r2SCAN+D4 gives monoclinic platinum uranium oxide (PtUO₄) (space group C2/m, #12) a net moment of 0.00 μB per atom.
DFT (r2SCAN) predicts that trigonal BaBNF₂ (space group P321, #150) has a net moment of 0.00 μB per atom.
DFT (PBEsol) gives trigonal yttrium scandium selenide (YScSe₂) (space group P3̄m1, #164) a net moment of 0.00 μB per atom.
DFT (r2SCAN) predicts that trigonal sodium calcium scandium fluoride (NaCaScF₆) (space group P312, #149) has a net moment of 0.00 μB per atom.
DFT-LDA gives WO2F2 (space group Cmcm) a net moment of 0.00 μB per atom.
r2SCAN+rVV10 predicts that tetragonal CuCs₂HCl₆ (space group P4₂/mnm, #136) has a net moment of 0.00 μB per atom.
DFT (r2SCAN) gives cubic Ti-Mo-Zn compound Ti₄Mo₃Zn (space group Im3̄m, #229) a net moment of 0.00 μB per atom.
r2SCAN+D4 gives monoclinic GeAsS (space group C2/m, #12) a net moment of 0.00 μB per atom.
DFT (r2SCAN) predicts that tetragonal terbium palladium copper phosphide (TbPdCuP₂) (space group I4̄m2, #119) (remark: 4f moments left out) has a net moment of 0.00 μB per atom.
DFT (r2SCAN) gives rhombohedral aluminum chromium oxide (AlCrO₃) (space group R3c, #161) a net moment of 0.60 μB per atom.
DFT (r2SCAN) predicts that triclinic nickel vanadium sulfide (NiV₃S₆) (space group P1̄, #2) has a net moment of 0.30 μB per atom.
DFT (r2SCAN) gives cubic Ba-Pt compound Ba₄Pt (space group Im3̄m, #229) a net moment of 0.00 μB per atom.
DFT (r2SCAN) gives tetragonal Mg-Pd-Cd compound MgPd₂Cd (space group P4/mmm, #123) a net moment of 0.00 μB per atom.
DFT (r2SCAN) predicts that hexagonal Th-Ga compound ThGa₂ (space group P6/mmm, #191) has a net moment of 0.00 μB per atom.
DFT (r2SCAN) gives Li2YRh2 (space group I4/mmm) a net moment of 0.00 μB per atom.
r2SCAN+rVV10 gives CaAu2 (space group P6/mmm) a net moment of 0.00 μB per atom.